Computed values

Compound & System & Theory & Remark & Energy with respect to bulk rutile (P42/mnm) and gas-phase HCl at 0 K [meV per cation] & Bulk energy difference ΔE (parent crystal minus P42/mnm rutile) [meV per cation] \\
\hline
I41/amd TiO$_{2}$ (anatase) as a freestanding (112) slab 6 cation layers thick & double-sided HCl adsorption, 1 per side per 29 Å² cell & one-shot HSE06 on r²SCAN+rVV10 orbitals and geometries & not checked against measurements; these methods wrongly put other TiO2 phases below rutile & 5.0 & -90.5 \\